First-principles data

We ran rev-vdW-DF2 on Ta(N(CH3)2)5(NH) adsorbed on N-terminated ε-TaN(10-11) and found that its shortest bond from adsorbate Ta to surface N is 2.56 Å, its shortest bond from adsorbate Ta to surface Ta is 3.18 Å, its shortest bond from adsorbate C to surface Ta is 2.73 Å, its shortest bond from adsorbate H to surface Ta is 2.11 Å, its shortest bond from adsorbate N to surface Ta is 2.15 Å and its longest Ta-N bond length within the adsorbate is 2.56 Å.
We ran HSE06 on r2SCAN geometries on an O atom (bonded to 1 In, 1 Ga and 2 Zn; 3.37 Å from the defect) at interstitial H (charge -1; as a hydroxyl; nearest metals Ga at 2.3 Å, Zn at 2.5 Å, In at 2.7 Å, In at 2.8 Å and Zn at 2.8 Å) in amorphous In-Ga-Zn oxide (In:Ga:Zn = 2:1:1) (remark: such values missed their lab check; a learned potential made the glass; it may ionize in a larger cell; metals trap two of the electrons, and in HSE06 such forms are almost never as stable as charge +1; includes a lasting rearrangement of the glass; the sign means little, as η is near 1) and found that its quadrupole coupling C_Q of ¹⁷O is 1.01 MHz.
We ran HSE06-D3(BJ)//r2SCAN+rVV10 on the reaction Al* + 3 F* + 2 Hdmae(g) → Al vacancy + AlF(dmae)2(g) + 2 HF(g) (dmae = 2-dimethylaminoethoxide) at a top Al atom (originally bonded to 6 F) on 6-coordinate surface site on α-AlF3(01-12) (1.92 nm² cell) (remark: r2SCAN+rVV10 missed its lab check on which materials etch) and found that its overall reaction energy per atom removed is 4.31 eV.
When N on O's site in amorphous In-Ga oxide (In:Ga = 2:1) (mean over sites) is calculated with HSE06 hybrid DFT (remark: a learned potential made the glass; not checked against measurements, and a related check on crystals missed; the sites that gave a value needn't be typical), the reaction energy of filling the O vacancy (negative if favourable) (from ½N2, charge 0 when empty and -1 when filled, Fermi level at the conduction band minimum) is 0.58 eV and the reaction energy of filling the O vacancy (negative if favourable) (from ½N2, charge +2 when empty and -1 when filled, Fermi level at the conduction band minimum) is 1.11 eV.
When a Ge_Hf center in ordered Hf0.5Zr0.5O2 (space group Pc) (polar orthorhombic phase, Hf and Zr in alternate (001) planes, charge +1, spin 1/2, about C1 symmetry, nucleus: O with 1 Ge at 1.98 Å, 1 Hf at 2.09 Å and 1 Zr at 2.24 Å, 2.32 Å from the atom with the most spin) is calculated with HSE06 hybrid DFT, the isotropic ¹⁷O hyperfine coupling a is -43.9 MHz, the axial ¹⁷O hyperfine coupling b (A∥ = a + 2b) is -42.8 MHz, the quadrupole coupling eQVzz/h of ¹⁷O is -3.77 MHz, the field-gradient asymmetry η is 0.43, the net spin on the atom (in its Voronoi cell) is 0.255 electrons and the net s spin on the atom (in its PAW sphere) is 0.007 electrons.
When the band of the Si-H stretch of SiH bonded to Ge (one mode per cell) at the reacting site after the step SiH2Cl* → SiH* + HCl(g) (at two bonded surface atoms (Ge-SiH2Cl and Ge-H)) on H/Si(110) (H-capped everywhere but the reacting site) (1.3 nm² cell) is calculated with DFT (PBEsol) (remark: not checked against measurements; the product may have lower forms; rough, from few k-points), the infrared intensity (per cell, summed over both in-plane directions) is 250 km/mol.
We ran B2GP-PLYP-D3(BJ)//ωB97X-D3(BJ) on the gas-phase ion-pair formation e⁻ + HNEt2 → CH3CH2NHCH2⁺ + CH3⁻ + e⁻ (parent molecule: diethylamine) (remark: not checked against measurements) and found that its thermochemical threshold energy at 0 K is 9.07 eV.
We ran RPBE//r2SCAN+rVV10 on the reaction Mo(NtBu)2(NMe2)2 → Mo(NtBu)(NMe2)2* + NtBu* (Mo(NtBu)2(NMe2)2 = bis(tert-butylimido)bis(dimethylamido)molybdenum) on bare Ru(0001) (1.57 nm² cell) (remark: not checked against measurements; other bonds change too) and found that its reaction energy (from the separated reactants to the adsorbed products) is -0.51 eV.
When the aqueous equilibrium [IrCl5(H2O)]²⁻ + Cl⁻ ⇌ [IrCl6]³⁻ + H2O is calculated with ωB97M-V/SMD//B3LYP-D4 with 12 explicit outer waters (remark: this method missed its lab check; the method's mean absolute error on like measurements is 1.8 log units), the log10 of the binding constant at 25 °C is -6.7 and the standard Gibbs energy of reaction at 25 °C is 38.4 kJ/mol.
We ran DFT (PBEsol) on the band of the Mo-O stretch of O bonded to Mo (one mode per cell) at the reacting site after the step O-H* + MoOCl4 → O-MoOCl3* + HCl on α-Al2O3(0001) (hydroxylated, bridging OH: 15.3 nm⁻²) (1.4 nm² cell) (remark: not checked against measurements; the product may have lower forms; rough, from few k-points) and found that its infrared intensity (per cell, summed over both in-plane directions) is 120 km/mol.
We ran optB88-vdW//rev-vdW-DF2 on cyclo[CH(SiCl)CHCHCHCH]* -> cyclo[CH(Si)CHCHCHCH]* + Cl* on Si-terminated NiSi2(111) (remark: the same calculation in rev-vdW-DF2 missed its lab check) and found that its activation barrier from the adsorbed reactant is 0.54 eV.
We ran r2SCAN-D4//ωB97X-D3(BJ) on the gas-phase ion-pair formation e⁻ + TeCl(OiPr) → Te(OiPr)⁺ + Cl⁻ + e⁻ (remark: not checked against measurements) and found that its thermochemical threshold energy at 0 K is 7.11 eV.
We ran HISS on the (H_i + Al_Hf) complex in monoclinic HfO2 (space group P21/c) (net spin 1 μB at charge -1 and 0 μB at charge -2, in a metastable form at charge -1) (remark: one charge is never the lowest (negative U); it has rearranged away from the named sites; such values missed their lab check) and found that its relaxation energy (charge -1, from the geometry of charge -2) is 1.84 eV and its relaxation energy (charge -2, from the geometry of charge -1) is 2.11 eV.
We ran PBE0-D3(BJ)/SMD//B3LYP-D4 on rupture of the Si–O bond of Si(OSiH3)2(OH)-OSiH3 (a molecular model of SiO2) on attack by acetic acid in water (3 further explicit waters, etchant at 1 mol/L, associative path) (remark: this method missed its lab check; the change with temperature is unreliable) and found that its log10 of the Eyring rate per bond in s⁻¹ (80 °C, 1 mol/L of etchant) is -0.9.
When a freestanding ZrO2 membrane with (011) faces and 8 cation layers, derived from the polar oIII polymorph (Pca2_1) (polar axis c, with 1 H2O taken up on each face and 1 × (H⁺ taken off on the positive face and H⁺ added on the negative face) per 38 Å² cell) is calculated with r2SCAN+rVV10 (remark: not checked against measurements; sensitive to the arrangement of H; the k-mesh can miss a band edge), the electron affinity (from the bulk band edge, polarization's positive face) is 2.87 eV and the electron affinity (from the bulk band edge, polarization's negative face) is 2.75 eV.
When wz-AlN:Mg,Ta with 4.17% Mg and 2.08% Ta as percentages of all cation sites (stress-free, one quasi-random Al45Mg2TaN48 cell) is calculated with HSE06 hybrid DFT (remark: the same calculation in r2SCAN+rVV10 missed its lab check), the optical permittivity perpendicular to c is 4.21 and the optical permittivity along c is 4.42.